DFT results

- Al2GaMg3Yb3 (P-62m): r²SCAN cell volume per atom 23.8 Å3/atom